HSE06 gives a neutral Al vacancy defect in Al1 S3 Y4 (No. 65) (vs. pure elements, 32 atoms/cell) (remark: doubtful: it includes the strain energy of another functional's geometry) an energy of formation of 0.8 eV.